{"formula": "Mg₂GeSiO₆", "sg": "R3, #146", "case": "neutral magnesium on the germanium site (Mg_Ge), periodic cell with 40 atoms", "xc": "r²SCAN+rVV10", "net spin magnetic moment per cell [Bohr magnetons]": 2, "max. atomic spin moment ms [Bohr magnetons]": 0.167}
{"formula": "zinc silicon nitride", "sg": "Cm, #8", "case": "gold-for-zinc substitution (Au_Zn), doped with 25% gold, biaxially strained by +3% in the ordered crystal's own (11-20) plane", "xc": "DFT-LDA", "remark": "doubtful: the moment doesn't fit the electron count, so bands are partly filled on this k-mesh", "net spin magnetic moment per cell [Bohr magnetons]": 0.674, "max. atomic spin moment ms [Bohr magnetons]": 0.149}